Computed values

Task: estimate the hybrid DFT (HSE06) result for the (10-10) surface of ScAgSe2 in P-3m1 (6.7 Å film).
Answer: mean distance to the nearest neighbour 2.670 Å, distance between the film's outermost nuclei 5.463 Å and shortest distance between two atoms 2.626 Å

Task: estimate the hybrid DFT (HSE06) result for a neutral Ni vacancy (site 4 of 5) in Mn<sub>2</sub>CoPtNi<sub>8</sub> in P2/m, no. 10 (24-atom simulation cell).
Answer: density of states within about 0.4 eV of the Fermi level 0.289 states/eV per atom, spin polarisation near the Fermi level -25.73 %, net spin moment of the cell 33.13 μB and largest spin moment on one atom 3.893 μB

Q: What does hybrid DFT (HSE06) give for Al<sub>4</sub>SiN<sub>2</sub>S in Fmm2, no. 42?
A: The calculated band gap is 0.00 eV.

Q: What does TM give for substitutional S on the O site (site 5 of 5) in SiO<sub>2</sub> in Cmc2<sub>1</sub>, no. 36 (6.25% S doping)?
A: The calculated widest gap near the Fermi level is 4.758 eV and the calculated gap between filled and empty levels is 4.758 eV.
In experiments on undoped SiO2 (amorphous, fused silica), the band gap is 9.0 eV (298 K).

Q: What does vdW-DF-cx give for YAlNb<sub>2</sub>O<sub>8</sub> in C2, no. 5?
A: The volume is 10.8 Å³ per atom.

Q: What does PBEsol+SOC give for PuRu in Pm-3m, no. 221 (remark: doubtful)?
A: The density of states within about 0.2 eV of the Fermi level is 2.424 states/eV per atom, the largest spin moment on one atom is 4.208 μB and the largest orbital moment on one atom, in size is 1.840 μB.

Q: What does DFT (r2SCAN) give for a neutral Si vacancy in Ca<sub>2</sub>Ir<sub>3</sub>Si in R-3m, no. 166 (24 atoms per supercell, pure elements as reference)?
A: The formation energy is 3.38 eV.

Task: estimate the r2SCAN+D4 result for a neutral Se interstitial in SbSe in C2/m (36-atom cell).
Answer: calculated gap between filled and empty levels 0.000 eV

Task: estimate the MACE-MPA-0 (machine-learned potential) result for substitutional Cd on the Mg site in MgSc<sub>3</sub>Ir<sub>2</sub> in P4/mmm, no. 123 (substituted fraction x = 1/4) (remark: doubtful: it relaxed to a cell whose proportions differ from the given one's by over 8%).
Answer: substitution energy -0.48 eV

Task: estimate the DFT (r2SCAN) result for TiSbP3 in Pm.
Answer: transverse speed of sound in a polycrystal 2.553 km/s and elastic Debye temperature 320.8 K

Q: What does DFT (PBEsol) give for substitutional Pt on the Co site in D019 WCo<sub>3</sub> (substituted fraction x = 1/18)?
A: The substitution energy is -0.03 eV.

Q: What does PBEsol+DMFT give for a neutral Al vacancy in Y<sub>2</sub>Fe<sub>3</sub>Al in P6<sub>3</sub>/mmc, no. 194 (36-atom simulation cell)?
A: The largest lasting moment of a d shell in the paramagnet is 1.415 μB and the largest instantaneous moment of a d shell is 2.188 μB.

Q: What does hybrid DFT (HSE06) give for Ba2MgAsSb in Cmc21?
A: The calculated smallest direct gap is 1.723 eV.

Task: estimate the DFT (LDA) result for Ga<sub>6</sub>PSb<sub>5</sub> in C2, no. 5 (remark: doubtful: it includes the strain energy of another functional's geometry).
Answer: formation energy -0.17 eV per atom

Q: What does hybrid DFT (HSE06) give for substitutional Au on the Sn site in 4H-SnS<sub>2</sub> (substituted fraction x = 1/18) (remark: doubtful: it includes the strain energy of another functional's geometry)?
A: The substitution energy is 2.50 eV.

Task: estimate the PET-OMat-S (machine-learned potential) result for Cu2ZnCl4 in I-42m.
Answer: elastic constant C44 14.60 GPa, Poisson's ratio (Hill average) 0.309, longitudinal speed of sound in a polycrystal 3.179 km/s, transverse speed of sound in a polycrystal 1.671 km/s and elastic Debye temperature 196.7 K

Q: What does sX-LDA give for the AcAt<sub>3</sub>(0001) surface in P6<sub>3</sub>/m, no. 176 (d<sub>slab</sub> = 12.3 Å)?
A: The calculated smallest direct gap is 2.978 eV.

Q: What does hybrid DFT (HSE06) give for a slab cut parallel to the (110) plane of La<sub>5</sub>ScZn<sub>4</sub> (thickness: approx. 8 Å)?
A: The calculated band gap is 0.00 eV.

Task: estimate the HSE06+D3 result for an atomically thin sheet of GaSe<sub>2</sub> in P-1, no. 2 (layer count 2).
Answer: ionization potential 5.26 eV

Q: What does hybrid DFT (HSE06) give for ordered In<sub>0.125</sub>Ga<sub>0.875</sub>P in Amm2, no. 38?
A: The calculated widest gap near the Fermi level is 2.233 eV and the calculated gap between filled and empty levels is 2.233 eV.

Task: estimate the PBEsol+DMFT result for B2 Mo<sub>0.5</sub>W<sub>0.5</sub> in Pm-3m, no. 221.
Answer: largest lasting moment of a d shell in the paramagnet 0.000 μB and largest instantaneous moment of a d shell 1.713 μB

Q: What does vdW-DF-cx give for the RuIr<sub>4</sub>Co<sub>3</sub>(110) surface in P4/mmm, no. 123 (d<sub>slab</sub> = 5.6 Å)?
A: The density of states within about 0.2 eV of the Fermi level is 1.849 states/eV per atom, the spin polarisation near the Fermi level is -17.16 % and the largest spin moment on one atom is 1.476 μB.

Task: estimate the r2SCAN+D3(BJ) result for an atomically thin sheet of TaWO<sub>4</sub> in Cm, no. 8 (layer count 2).
Answer: calculated band gap 0.00 eV

Task: estimate the DFT (r2SCAN) result for the Pt<sub>3</sub>NiAl<sub>5</sub>(11-20) surface in P3m1, no. 156 (d<sub>slab</sub> = 4.1 Å) (remark: doubtful).
Answer: density of states within about 0.2 eV of the Fermi level 0.550 states/eV per atom